crystal	symmetry	method	result
Ag2CdSiS4	#121	r²SCAN shifted to the HSE06 gap	refractive index at 589 nm (across c) 2.52; refractive index at 589 nm (along c) 2.54
ZnCrP2O7	#2	r²SCAN+U shifted to the HSE06 gap	refractive index at 589 nm (at 10° from c) 1.69; refractive index at 589 nm (at 42° from b) 1.72; refractive index at 589 nm (at 41° from a) 1.73
dicalcium ferrite (Ca2Fe2O5)	#55	r²SCAN+U shifted to the HSE06 gap	refractive index at 589 nm (along a) 2.14; refractive index at 589 nm (along b) 2.17; refractive index at 589 nm (along c) 2.24
K4MnMo3O12	#2	r²SCAN+U shifted to the HSE06 gap	refractive index at 589 nm (at 45° from b) 1.84; refractive index at 589 nm (at 52° from c) 1.85; refractive index at 589 nm (at 50° from a) 1.86
Cs2NaInP2	#72	r²SCAN+rVV10 shifted to the HSE06 gap	refractive index at 589 nm (along a) 2.90; refractive index at 589 nm (along b) 2.81; refractive index at 589 nm (along c) 3.08
HfVO4F	#12	r²SCAN shifted to the HSE06 gap	refractive index at 589 nm (along b) 1.97; refractive index at 589 nm (at 3° from a) 2.07; refractive index at 589 nm (nearly perpendicular to the ab plane) 2.13
lead chloride iodide (PbICl)	#62	r²SCAN+rVV10 shifted to the HSE06 gap	refractive index at 589 nm (along a) 2.73; refractive index at 589 nm (along b) 2.80; refractive index at 589 nm (along c) 2.68
PtTe2F	#12	r²SCAN shifted to the HSE06 gap with spin–orbit coupling	refractive index at 589 nm (at 34° from c) 3.66; refractive index at 589 nm (at 47° from a) 4.15; refractive index at 589 nm (along b) 4.76
K3Bi2InS6	#12	r²SCAN+rVV10 shifted to the HSE06 gap	refractive index at 589 nm (perpendicular to the ab plane) 2.62; refractive index at 589 nm (along a) 2.94; refractive index at 589 nm (along b) 2.94
Li5SbS4Cl2	Amm2	r²SCAN shifted to the HSE06 gap	refractive index at 589 nm (along a) 2.10; refractive index at 589 nm (along b) 2.11; refractive index at 589 nm (along c) 2.15
K2Cd(CO3)2	R-3m	r²SCAN shifted to the HSE06 gap	refractive index at 589 nm (across c) 1.69; refractive index at 589 nm (along c) 1.53
C3H7ClN6	#12	r²SCAN+rVV10 shifted to the HSE06 gap	refractive index at 589 nm (nearly perpendicular to the ab plane) 1.55; refractive index at 589 nm (at 4° from a) 1.86; refractive index at 589 nm (along b) 1.93